crystal	space group	system	method	remark	result
Ge1 Mn1 O4	Cmmm, #65	temperature: 300, grain: 20	Boltzmann equation in r2SCAN	-	r2SCAN BTE mode-averaged phonon linewidth normalized by frequency at room temperature 0.80 %; r2SCAN BTE coherent share of κ_lat at room temperature 0.61 %
Hf1 Os1 Pd1 Sb2 Zr1 (0001)	R3m, #160	-	GGA-PBEsol	may be polar	surface energy γ 1.73 J m⁻²
Bi1 Rh3 Sn2	P-62m, #189	-	r²SCAN	-	B_0 127 GPa
SrTeO3	P21/c	-	HSE	-	magnetization M 0.00 μ_B/atom